Calculated properties

Formula  Symmetry  Theory  Speed of sound (longitudinal, polycrystalline) [km/s]  Polycrystalline shear wave velocity [km/s]  θD from the mean sound velocity [K]
Y2Fe4Si3Ge  Amm2  GGA-PBEsol  6.455  3.639  491.9
L12 tantalum trialuminide  -  PET-OMAD-S (machine-learned potential)  5.032  2.435  325.9